| formula | symmetry | method | remark | density of states within about 0.2 eV of the Fermi energy [states/eV per atom] |
|---|---|---|---|---|
| La6Tl3In | Pmm2 | PBEsol | doubtful | 1.002 |